Calculated properties

We ran LAK on HfRu2Cu (#123) and found that its mean atomic volume is 15 A^3/atom.
When Sc2TiCu (#123) (-1.5% uniaxial strain along [001]) is calculated with PBEsol, the mean atomic volume is 18 A^3/atom.
When Ta2TiSi2C5 (#156) (P3m1 order with 40% unlike pairs) is calculated with r2SCAN, the mean atomic volume is 12 A^3/atom.
When Hf2RuPdP2 (Ama2) is calculated with MACE-MPA-0 (machine-learned potential), the mean atomic volume is 18 A^3/atom.
When In4As3Sb (#115) is calculated with MS1, the mean atomic volume is 30 A^3/atom.
When CuTe5 (#65) is calculated with PET-OMat-S (machine-learned potential), the mean atomic volume is 33 A^3/atom.
When ScTa3B4 (#25) is calculated with PBEsol, the mean atomic volume is 11 A^3/atom.
When CaBaTi2O6 (#99) is calculated with r2SCAN, the mean atomic volume is 12 A^3/atom.
We ran HSE06+D3 on C18H12Br4 (P-1) and found that its mean atomic volume is 13 A^3/atom.
When Ti3MoCu3 (#160) is calculated with r2SCAN, the mean atomic volume is 15 A^3/atom.
When InSbSe3 (#9) is calculated with PBEsol, the mean atomic volume is 27 A^3/atom.
When RbKCdO2 (#107) (-3% biaxial strain in the (001) plane) is calculated with r2SCAN, the mean atomic volume is 22 A^3/atom.
When C4H4TlI3N2 (P-1) (+1.5% uniaxial strain along [010]) is calculated with rVV10, the mean atomic volume is 20 A^3/atom.
When CuIn2BiSe2 (#119) is calculated with HSE06, the mean atomic volume is 29 A^3/atom.
When Po3AsP (#13) (+0.75% biaxial strain in the (100) plane) is calculated with r2SCAN+D3(BJ), the mean atomic volume is 30 A^3/atom.
We ran MACE-MPA-0+D3(BJ) (machine-learned potential) on InAlO3 (#161) (-1% biaxial strain in the (10-10) plane) and found that its mean atomic volume is 10 A^3/atom.